With r2SCAN meta-GGA, we obtain for the (0 1 1) surface plane of Y4RhPt3 (Pmm2) (top layer a half layer of Pt, then Pt, Y, Y and Pt) a workfunction of 3.8 eV.
Calculations on the (01-12) surface plane of LiFe6Ge4 (R-3m) (top layer Fe, then Ge) with r2SCAN meta-GGA yield a workfunction of 4.6 eV.
Calculations on the (011) surface of LuZn2 (Imma) (ending in Zn over Lu) with r2SCAN meta-GGA yield a workfunction of 3.6 eV.
Calculations on the (1 0 0) surface plane of SrPtSi (P2_13) (top layer Pt, then Sr) with r2SCAN meta-GGA yield a workfunction of 3.3 eV.
Calculations on the (0001) surface plane of CaAgAu2Ga2 (P-3m1) (top layer a half layer of Ag, then AuGa) with r2SCAN meta-GGA yield a workfunction of 4.2 eV.
Calculations on the (1 1 0) surface plane of CeSn3 (Pm-3m) (top layer a half layer of Sn, then CeSn) with r2SCAN meta-GGA yield a workfunction of 3.9 eV.
Calculations on the (11-20) surface of Ca3RuO6 (R-3) (ending in half a plane of O over Ca, 2 O, Ca, 2 O, 2 Ru, 2 O, Ca, 2 O, Ca, 2 O and 2 Ca) with r2SCAN meta-GGA yield a workfunction of 4.5 eV.
With r2SCAN meta-GGA, we obtain for the (10-11) surface of GdTi6Sn4 (R-3m) (ending in Gd over TiSn) a workfunction of 3.1 eV.
With r2SCAN+rVV10, we obtain for the (0001) surface plane of Sb4S3 (R-3m) (top layer S, then Sb) a workfunction of 5.0 eV.
With r2SCAN meta-GGA, we obtain for the (10-11) surface plane of Nb4SnC2P (P-6m2) (top layer Nb, then C) a workfunction of 3.5 eV.
With r2SCAN meta-GGA, we obtain for the (1 1 0) surface plane of Cu2GaSe2S (Cc) (top layer Cu, then S) a workfunction of 5.1 eV.
Calculations on the (0 0 1) surface plane of YbPd2Si2 (I4/mmm) (top layer a half layer of Si, then 2 Pd) with r2SCAN meta-GGA yield a workfunction of 4.7 eV.
With r2SCAN meta-GGA, we obtain for the (1 1 1) surface plane of La3TlC (Pm-3m) (top layer a half layer of C, then La3Tl) a workfunction of 2.9 eV.
With r2SCAN meta-GGA, we obtain for the (0 0 1) surface plane of Sc2Cr4Al3C3 (C2/c) (top layer Sc, then 2 Cr) a workfunction of 3.6 eV.
Calculations on the (1 0 0) surface plane of GeTaS3 (Pnma) (top layer Ge, then S) with r2SCAN+rVV10 yield a workfunction of 4.7 eV.
Calculations on the (0 0 1) surface plane of EuRu2Si2 (I4/mmm) (top layer Eu, then Si) with r2SCAN meta-GGA yield a workfunction of 2.4 eV.
With r2SCAN meta-GGA, we obtain for the (10-11) surface of LaNi2Rh3 (P6/mmm) (ending in half a plane of Ni over LaRh2) a workfunction of 3.9 eV.
With r2SCAN meta-GGA, we obtain for the (1 1 1) surface plane of Eu2AuGe3 (Fmmm) (top layer 2 Ge, then 2 Eu) a workfunction of 3.8 eV.
Calculations on the (110) surface of Sn3BiAs4 (Cmmm) (ending in half a plane of SnBi over 2 As) with r2SCAN+rVV10 yield a workfunction of 4.2 eV.
Calculations on the (1 0 0) surface plane of SrPdGe2Si (I4mm) (top layer SrPdGe2Si, then SrPdGe2Si) with r2SCAN meta-GGA yield a workfunction of 3.8 eV.
With r2SCAN meta-GGA, we obtain for the (0 0 1) surface plane of CaNi5Ge3 (P4/mbm) (top layer Ge, then 2 Ni) a workfunction of 4.6 eV.
With r2SCAN meta-GGA, we obtain for the (0 0 1) surface plane of SrMg2PtAu (I4mm) (top layer Au, then 2 Mg) a workfunction of 4.1 eV.
Calculations on the (1 0 1) surface plane of AgIn3Sb2Te2 (P-4m2) (top layer Sb, then In and Te) with r2SCAN+rVV10 yield a workfunction of 5.3 eV.
Calculations on the (10-11) surface plane of BaYPt2Zn2 (P-3m1) (top layer Pt, then Zn) with r2SCAN meta-GGA yield a workfunction of 3.5 eV.
With r2SCAN meta-GGA, we obtain for the (10-12) surface plane of CaScIrO6 (P-31c) (top layer O, then O, O and O) a workfunction of 6.5 eV.
Calculations on the (01-12) surface plane of Sc8C3N (R-3m) (top layer Sc4CN, then Sc4C2) with r2SCAN meta-GGA yield a workfunction of 2.9 eV.
With r2SCAN meta-GGA, we obtain for the (1 1 1) surface plane of V6Ni16Si7 G-phase (top layer 3 Ni, then Ni2Si4) a workfunction of 4.7 eV.
With r2SCAN meta-GGA, we obtain for the (0 0 1) surface plane of V5Mo2 (C2/m) (top layer a half layer of Mo, then V) a workfunction of 3.7 eV.
Calculations on the (0 0 1) surface plane of MgAu4Al (C2/m) (top layer a half layer of Al, then Au) with r2SCAN meta-GGA yield a workfunction of 4.4 eV.
Calculations on the (0001) surface plane of BaV6O11 (P6_3/mmc) (top layer V, then O) with r2SCAN meta-GGA yield a workfunction of 4.0 eV.
Calculations on the (0 0 1) surface plane of Fe5Ga (Cmmm) (top layer 3 Fe, then Fe2Ga) with r2SCAN meta-GGA yield a workfunction of 3.9 eV.
With r2SCAN meta-GGA, we obtain for the (0 0 1) surface plane of tetragonal pentatantalum trisilicide (top layer a half layer of Si, then 2 Ta) a workfunction of 4.3 eV.